At the ωB97X-D3(BJ) level, gaseous Zr(OH)4⁺ (doublet, cation of: tetrahydroxozirconium) shows a shortest center-to-ligand Zr-O distance of 1.879 Å, a center-to-ligand d_max(Zr–O) of 2.045 Å, a smallest angle subtended at zirconium by two bonded oxygen atoms of 67 degrees and a max. bond angle O-Zr-O of 119 degrees.